We ran r2SCAN on a substitutional manganese atom (Mn_Au) in cubic gold [Fm-3m] and found that its ΔV_rel, 216-site supercell is -1.9 Å^3, its minimum interatomic distance between the defect atom and Au is 2.88 Å, its net atomic charge of the Mn defect atom from Bader analysis is 1.12 e and its Mn defect site moment along the supercell's total magnetic moment is 4.34 μ_B.

We ran r2SCAN on interstitial H in amorphous In-Ga oxide (In:Ga = 2:1) (charge -1, as a hydroxyl whose O is bonded to Ga at 2.00 Å, In at 2.30 Å, In at 2.50 Å, with the next O 2.38 Å from H) (remark: a learned potential made the glass; this method's wavenumbers just missed their lab check) and found that its calculated harmonic O-H stretch frequency is 3663 1/cm, its O-H bond length is 0.970 Å and its Bader charge of the hydrogen atom is 0.56 e.

We ran HSE06+D3(BJ)//r2SCAN+rVV10 on a 2-atom cluster of gold on an α-cristobalite SiO2(101) slab terminated with 4.9 single silanols nm⁻² (adsorbed without reacting with the surface) (remark: the same calculation in r2SCAN+rVV10 missed its lab check; may include a change of the surface itself; the flat form isn't level) and found that its energy of the heaped or upright form less the flat-lying form is -0.12 eV.

We ran DD-PBE0 on HSE06 geometries on arsenic substituting for nitrogen (As_N) in wurtzite aluminum nitride [P63mc] (charge +2, spin 1, about Cs symmetry, nucleus: As with 4 Al at 2.31 to 2.49 Å, part of the defect and with the most spin) (remark: the isotropic part lacks core polarization) and found that its ⁷⁵As isotropic hyperfine coupling constant a_iso is -0.44 MHz and its axial component T of the As-75 hyperfine tensor (A∥ = a_iso + 2T) is -105 MHz.

When the dissociation of adsorbed CH2CCHCC into adsorbed CHCCHCC and H on the Al/Ni-terminated NiAl(110) surface is calculated with harmonic transition-state theory on optB88-vdW//rev-vdW-DF2 (remark: the same calculation in rev-vdW-DF2 missed its lab check on barriers), the log10 of the forward rate coefficient in s⁻¹ at 200 °C is 1.6, the log10 of the forward rate coefficient in s⁻¹ at 300 °C is 3.6, the log10 of the forward rate coefficient in s⁻¹ at 400 °C is 5.1 and the log10(k_rev/s⁻¹) at 300 °C, per site at unit coverages is 8.3.

We ran transition-state theory on r2SCAN+rVV10 on bis(cyclopentadienyl)dihydridomolybdenum adsorbed on bare Pt(111) (1.07 nm² cell, gas at 10 Pa) (remark: its electronic state is in doubt; the adsorbed molecule has a nearly broken bond) and found that its log10 of the equilibrium fractional coverage of the molecular (non-dissociated) precursor state at 250 °C, ignoring its reactions is 0.0.

We ran PBEsol on sulfur solute at the Σ5 (310)[001] coincidence-site-lattice symmetric tilt boundary in bcc molybdenum (A = 0.78 nm² per solute) (remark: the same calculation in r2SCAN missed its lab check) and found that its E_seg at the most favorable segregation site, relative to a substitutional site in bulk Mo (negative if bound) is -2.05 eV.

When a Si dangling bond with two Ge back bonds and one Si back bond near the interface between a HfO2/SiO2 stack and Si0.75Ge0.25(001) strained to the Si lattice constant (0.6 Å into the Si0.75Ge0.25 from interface 4, the lower (001) face of Si0.75Ge0.25 against SiO2, total charge 0, reaction: Si• + H2 → Si-H + H) is calculated with HISS (remark: one path at one site in one model; the released atom ends up bonded, not free; an end point may not be fully relaxed; more than one step, with one saddle converged; the same calculation in HSE06 missed its lab check), the activation barrier in the forward direction is 1.06 eV.

When interstitial N in alpha-AlF3 [R-3c] is calculated with r2SCAN (remark: the spin is unsure; a lower state may be missing), the N_unpaired (q = +1) is 2, the N_unpaired (q = 0) is 1, the N_unpaired (q = -1) is 0.0, the N local moment for q = +1 (PAW sphere) is 1.33 μ_B and the N local moment for q = 0 (PAW sphere) is 0.60 μ_B.

When a Hf atom (bonded to 7 O at 2.01 to 2.81 Å; 3.1 Å into the monoclinic HfO2(010) from the electrode's outer plane) in a stack of O-enriched TiN(001)/monoclinic HfO2(010)/TiN(001) heterostructure (O excess of 7.5 nm⁻²) is calculated with PBEsol ΔSCF on r2SCAN geometries (remark: atoms' shifts narrowly missed their lab check; one small model of the interface; the oxide's binding energies are probably too high), the Hf 4f BE shift vs. HfF4(g) (solid from E_F, gas from E_vac) is -8.83 eV.

We ran HISS + transition-state theory with a kT/h prefactor on vacant O site near the boundary between non-crystalline Al2O3 and non-crystalline InGaZnO4 (0.6 Å into the amorphous Al2O3 from interface 1, total charge +2, reaction: H in the O vacancy + H on a nearby anion → the vacancy + H2) (remark: one path at one site in one model; not checked against measurements) and found that its decadic logarithm of the forward rate constant in 1/s, corrected for zero-point energy, at 125 °C is -3.7, its decadic logarithm of the forward rate constant in 1/s, corrected for zero-point energy, at 400 °C is 3.3, its log10(k_reverse [s⁻¹]) at 125 °C, incl. ZPE is 3.3 and its log10(k_reverse [s⁻¹]) at 400 °C, incl. ZPE is 7.5.

We ran HSE06 on r2SCAN geometries on the metal with the most spin at an O vacancy (charge +1) in amorphous In-Ga oxide (In:Ga = 1:1) (remark: not checked against measurements; a learned potential made the glass; this method's Ga and In couplings were 30 to 70% too small in two measured radicals; the isotropic part lacks core polarization; such forms are almost never the stable ones; some sites may ionize in a larger cell; some sites aren't minima in HSE06) and found that its isotropic ⁶⁹Ga hyperfine coupling (mean over 14 sites where that is Ga) is 1783 MHz, its isotropic ⁶⁹Ga hyperfine coupling (lowest of 14 sites where that is Ga) is 686 MHz, its isotropic ⁶⁹Ga hyperfine coupling (highest of 14 sites where that is Ga) is 3635 MHz, its scatter (1σ) of the isotropic ⁶⁹Ga hyperfine coupling (over 14 sites where that is Ga) is 825 MHz, its isotropic ⁶⁹Ga hyperfine coupling (mean over the 11 sites where it's bonded to 3 O) is 1882 MHz and its isotropic ⁶⁹Ga hyperfine coupling (mean over the 3 sites where it's bonded to 4 O) is 1421 MHz.

We ran ωB97M-V//ωB97X-D3(BJ) on the gas-phase ion-pair formation e⁻ + GaMeCl2 → GaMeCl⁺ + Cl⁻ + e⁻ (remark: not checked against measurements) and found that its thermodynamic threshold (T = 0 K) is 7.75 eV.

We ran CCSD(T)//ωB97X-D3(BJ) on the gas-phase dissociation CrO2Me2 → CrO2Me + CH3 (remark: not checked against measurements; some of this molecule's thresholds have a large triples correction) and found that its bond dissociation energy D_0 is 2.58 eV.

When an interfacial Si vacancy (V_Si) at SiO2/Si(001), model 3 (8.8 Å into the Si from interface 2, at a site bonded to 4 Si) is calculated with HSE06 (remark: one site in one model), the net magnetic moment (spin only) in charge state 0 is 0.00 μ_B and the d(Si–Si), shortest across the vacancy in the 0 charge state is 2.87 Å.

We ran LAK on r2SCAN geometries on an O atom (bonded to 2 In, 1 Ga and 1 Zn at 1.84 to 2.47 Å) in amorphous multicomponent oxide with In, Ga and Zn cations in a mole ratio of 2:1:1 (quenched structure 1, no defects) (remark: such values missed their lab check; a learned potential made the glass) and found that its ¹⁷O quadrupole coupling constant (C_Q) is 3.66 MHz.

We ran B2GP-PLYP-D3(BJ)//ωB97X-D3(BJ) on the gas-phase dissociative ionization e⁻ + InMe3(NH3) → InMe2(NH3) + CH3⁺ + 2 e⁻ (remark: not checked against measurements) and found that its thermodynamic threshold (T = 0 K) is 12.55 eV.

When substitutional Sc on the Al site with a paired N vacancy at the 180° domain boundary on the (10-10) plane in wurtzite AlN ((10-10) IDB*, defect charge q = +1, sites (0.333, 0.667, 0) and (0.333, 0.667, -0.5) referred to the non-polar parent structure, wall area per defect 93 Å²) is calculated with r2SCAN+rVV10, the shortest Sc bond length at the most stable site at the domain wall is 2.01 Å, the Bader charge on Sc at the lowest-energy domain-wall site is 1.87 e, the minimum Sc bond length in the lower-energy domain is 2.01 Å and the q_Bader(Sc) in the preferred domain is 1.80 e.

We ran rev-vdW-DF2 on CH3OH(ads) on Al3Sc(111) with Al/Sc termination (remark: this method missed its lab check on binding energies) and found that its Gibbs free energy change on adsorption (harmonic) at 200 °C and 10 Pa is 0.25 eV, its Gibbs free energy change on adsorption (harmonic) at 300 °C and 10 Pa is 0.47 eV and its Gibbs free energy change on adsorption (harmonic) at 400 °C and 10 Pa is 0.69 eV.

We ran ωB97M-V//r2SCAN+rVV10 on a full inhibitor layer of trimethoxy(propyl)silane (bound by Si(nPr)(OMe)3 + H* → SiC5H13O2* + CH4O) on amorphous WO3 with an OH density of 4.1 nm⁻², as a model of native W oxide (1.46 nm² slab cell, inhibitor loading 2.0 molecules/nm²) (remark: r2SCAN+rVV10 missed its lab check on layers' densities and losses; one patch of a glass that a learned potential made) and found that its mean energy of reaction per molecule is -0.84 eV and its adsorption reaction energy of the weakest-bound molecule in the layer (negative = exothermic) is -0.82 eV.

We ran PBEsol on HSE06 geometries on cobalt substituting for gallium (Co_Ga) in monoclinic IGZO [P2/m] (Ga and Zn ordered in rows, charge 0, spin 2, about Cs symmetry, nucleus: O with 1 Co at 1.98 Å and 3 In at 2.20 to 2.22 Å, 1.98 Å from the atom with the most spin) and found that its a_iso(¹⁷O) is -15.3 MHz, its axial component of the ¹⁷O hyperfine tensor, (A∥ − A_iso)/2 is -3.27 MHz, its oxygen-17 quadrupole coupling constant (QCC) is -0.74 MHz and its net unpaired spin inside the atomic Voronoi polyhedron is 0.134 electrons.

We ran optB88-vdW//rev-vdW-DF2 on Ir(EtCp)(cod) adsorbed on Al/Ir-terminated IrAl(110) (cod: 1,5-cyclooctadiene) (remark: the same calculation in rev-vdW-DF2 missed its lab check on binding energies) and found that its Gibbs free energy change on adsorption (harmonic) at 200 °C and 10 Pa is 0.24 eV, its Gibbs free energy change on adsorption (harmonic) at 300 °C and 10 Pa is 0.52 eV and its Gibbs free energy change on adsorption (harmonic) at 400 °C and 10 Pa is 0.81 eV.

When Ni on Ag's site at the intrinsic stacking fault on (111) in Ag [Fm-3m] is calculated with r2SCAN, the net atomic charge of Ni from Bader analysis, site nearest the fault plane is 0.05 e, the shortest interatomic distance from Ni at the site adjacent to the fault plane (closest site) is 2.835 Å, the Q_Bader(Ni), far from the fault is 0.06 e, the shortest bond length of Ni in the bulk-like region away from the fault is 2.835 Å and the defect relaxation volume away from the fault, in the bulk-like region is -7.1 Å^3.

We ran detailed balance with unit sticking on optB88-vdW//rev-vdW-DF2 on AlI on Al-terminated θ-CuAl2(001) (remark: the same calculation in rev-vdW-DF2 missed its lab check on binding energies) and found that its log10 k_des(200 °C) in s⁻¹ is -3.1, its log10 k_des(300 °C) in s⁻¹ is 0.2 and its log10 k_des(400 °C) in s⁻¹ is 2.5.